Calculated properties

AgBa₂O₄ (I4/mmm, no. 139) by r2SCAN => O p-orbital weight at the Fermi level E_F 67 %
KPdO3 (R-3) by r2SCAN => O p-orbital weight at the Fermi level E_F 72 %
Na₃Cu₄O₈ (P1̄, no. 2) by r2SCAN => O p-orbital weight at the Fermi level E_F 70 %